compound; system; functional; remark; result
SiCl4 on hydroxylated α-Al2O3(0001) with 15.3 bridging OH per nm²; coverage 0.73 per nm², intact; RPA+rSE@PBEsol//r²SCAN+rVV10; not checked against measurements; adsorption energy (negative if bound) -0.41 eV
SiH3(NiPr2) on the fully Si–CH3 terminated Si(111) surface; coverage 0.87 per nm², intact; HSE06-D3//r²SCAN+rVV10; not checked against measurements; adsorption energy (negative if bound) -0.43 eV
PhSH adsorbed on TiN(111), with a full layer of O in the places of the next N, and H on one O in three; coverage 1.08 per nm², intact; vdW-DF2; "not checked against measurements; an idealized termination"; adsorption energy (negative if bound) -0.75 eV
SiMe3(NMe2) adsorbed on amorphous Si3N4 with 4.3 NH2 and 4.3 NH per nm²; coverage 0.86 per nm², intact; HSE06-D3//r²SCAN+rVV10; "not checked against measurements; one small patch, and a learned potential made the glass; the surface is metastable, as it has a lower form"; adsorption energy (negative if bound) -0.76 eV
H2S adsorbed on Ge(100)-(2×1), with one H on each dimer atom; coverage 0.78 per nm², intact; RPA+rSE@PBEsol//r²SCAN+rVV10; not checked against measurements; adsorption energy (negative if bound) -0.24 eV
W(NtBu)2(NMe2)2 adsorbed on bare Co(0001); coverage 0.68 per nm², intact; vdW-DF2; the same calculation in r2SCAN+rVV10 missed its lab check; adsorption energy (negative if bound) -0.78 eV
SiHCl3 adsorbed on NiSi(111) exposing both Ni and Si atoms; -; r²SCAN+rVV10//rev-vdW-DF2; the same calculation in rev-vdW-DF2 missed its lab check; "adsorption energy (negative if bound) -0.42 eV; formation energy (against HCl(g), SiH4(g) and H2(g)) -2.96 eV"
Ru(CH2CHCHCH2)(PhEt) adsorbed on Ru(0001); PhEt: ethylbenzene; rev-vdW-DF2; this method missed its lab check; "adsorption energy (negative if bound) -3.39 eV; formation energy (against Ru(s), CH4(g) and H2(g)) 9.69 eV"
1,3-cyclohexadiene on the Mo(321) surface; chd: 1,3-cyclohexadiene; r²SCAN+rVV10//rev-vdW-DF2; the same calculation in rev-vdW-DF2 missed its lab check; "adsorption energy (negative if bound) -3.34 eV; formation energy (against CH4(g) and H2(g)) 4.06 eV"
HfCp(NMe2)3 adsorbed on hydroxylated monoclinic HfO2(-111), with 2.3 terminal OH and 2.3 bridging OH per nm²; coverage 0.76 per nm², intact; HSE06-D3//r²SCAN+rVV10; not checked against measurements; adsorption energy (negative if bound) -1.55 eV
Si(OEt)4 adsorbed on bare Si0.5Ge0.5(100), with buckled dimers (p(2×2)); coverage 0.82 per nm², intact; HSE06-D3//r²SCAN+rVV10; "the same calculation in r2SCAN+rVV10 missed its lab check; one random arrangement of the alloy"; adsorption energy (negative if bound) -1.75 eV
H2 on bare wurtzite-structured ZnO(10-10); coverage 0.75 per nm², intact; ωB97M-V//r²SCAN+rVV10; -; adsorption energy (negative if bound) -0.20 eV
SiO adsorbed on Al/Ni-terminated NiAl(110); -; r²SCAN+rVV10//rev-vdW-DF2; the same calculation in rev-vdW-DF2 missed its lab check; "adsorption energy (negative if bound) -2.62 eV; formation energy (against H2O(g), SiH4(g) and H2(g)) -0.87 eV"
WOF3 adsorbed on the Si-terminated (112) surface of tetragonal WSi2; -; r²SCAN+rVV10//rev-vdW-DF2; "the same calculation in rev-vdW-DF2 missed its lab check; some starts fell apart, so it may be short-lived"; "adsorption energy (negative if bound) -3.66 eV; formation energy (against W(s), HF(g), H2O(g) and H2(g)) -3.57 eV"
AlMe2Cl adsorbed on dried amorphous SiO2, with strained, exposed Si and 1.4 free OH per nm²; coverage 0.69 per nm², intact; RPA@PBEsol//r²SCAN+rVV10; "not checked against measurements; one small patch, and a learned potential made the glass; counts from the monomer, though the vapour can be largely dimers; the surface is metastable, as it has a lower form; at best metastable, as a reacted form is lower in r2SCAN+rVV10"; adsorption energy (negative if bound) -1.57 eV
Ti(CH3)2Cp2 adsorbed on Si-terminated C49-TiSi2(021) (axes a < c < b); -; r²SCAN+rVV10//rev-vdW-DF2; the same calculation in rev-vdW-DF2 missed its lab check; "adsorption energy (negative if bound) -1.41 eV; formation energy (against Ti(s), CH4(g) and H2(g)) 11.33 eV"